Calculated properties

[LAK on r2SCAN geometries] a-InGaZnO₄ obtained at a quenching rate of 270 K ps⁻¹, O atom (bonded to 1 In, 1 Ga and 2 Zn; 3.72 Å from the defect) at interstitial H (charge -1; as a hydroxyl; nearest metals Ga at 2.5 Å, Ga at 2.6 Å, Zn at 2.6 Å, In at 2.7 Å and Ga at 2.8 Å) (remark: such values missed their lab check; a learned potential made the glass; it may ionize in a larger cell; metals trap two of the electrons, and in HSE06 such forms are almost never as stable as charge +1; includes a lasting rearrangement of the glass): C_Q (e²qQ/h) of ¹⁷O = -3.82 MHz